- gallium nitride, complex of Ga-site Al and Ga-site Mn, charge -1, spin 5/2, about C1 symmetry, nucleus: N with 3 Ga at 1.90 to 1.91 Å and 1 Mn at 2.08 Å, 2.08 Å from the atom with the most spin: HSE principal ¹⁴N hyperfine value (smallest in size) 0.93 MHz, principal ¹⁴N hyperfine value (middle in size) 0.95 MHz, principal ¹⁴N hyperfine value (largest in size) 1.89 MHz, core-polarization part of the isotropic ¹⁴N hyperfine coupling -0.26 MHz
- disilicon dinitride oxide [Cmc21, no. 36], complex of Si-site B and Si-site P, charge -1, spin 1/2, about C1 symmetry, nucleus: N with 1 P at 1.73 Å and 2 Si at 1.73 to 1.74 Å, 1.73 Å from the atom with the most spin: HSE (remark: this charge is never the stable one) principal ¹⁴N hyperfine value (smallest in size) 44.3 MHz, principal ¹⁴N hyperfine value (middle in size) 44.5 MHz, principal ¹⁴N hyperfine value (largest in size) 52.8 MHz, core-polarization part of the isotropic ¹⁴N hyperfine coupling -1.66 MHz
- h-boron nitride, complex of B-site Al and a N monovacancy, at the measured lattice, charge 0, spin 1/2, about C2 symmetry, nucleus: N with 3 B at 1.45 Å, 3.13 Å from the atom with the most spin, mean of 2 alike: HSE principal ¹⁴N hyperfine value (smallest in size) 1.25 MHz, principal ¹⁴N hyperfine value (middle in size) 1.27 MHz, principal ¹⁴N hyperfine value (largest in size) 2.83 MHz, core-polarization part of the isotropic ¹⁴N hyperfine coupling -0.38 MHz
- wurtzite AlN [P63mc], Ge on Al's site next to interstitial N, charge -1, spin 1/2, about Cs symmetry, nucleus: N with 1 N at 1.47 Å, 1 Ge at 1.79 Å and 3 Al at 2.02 to 2.18 Å, part of the defect, 1.79 Å from the atom with the most spin: HSE (remark: this charge is never the stable one) principal ¹⁴N hyperfine value (smallest in size) -3.89 MHz, principal ¹⁴N hyperfine value (middle in size) -4.59 MHz, principal ¹⁴N hyperfine value (largest in size) -4.97 MHz, core-polarization part of the isotropic ¹⁴N hyperfine coupling 0.39 MHz
- β-Si3N4 [P63/m], O on N's site next to Si on N's site, charge -1, spin 1/2, on the N site with 3 Si at a mean 1.74 Å and the N site with 3 Si at a mean 1.74 Å, about C1 symmetry, nucleus: N with 3 Si at 1.72 to 1.78 Å, 1.78 Å from the atom with the most spin: HSE principal ¹⁴N hyperfine value (smallest in size) 13.3 MHz, principal ¹⁴N hyperfine value (middle in size) 13.4 MHz, principal ¹⁴N hyperfine value (largest in size) 18.7 MHz, core-polarization part of the isotropic ¹⁴N hyperfine coupling -1.37 MHz